Simulation summary

formula; symmetry; theory; remark; energy of formation [eV/atom]
Cr3RuAs4; #10; r2SCAN meta-GGA; doubtful: it includes the strain energy of another functional's geometry; -0.3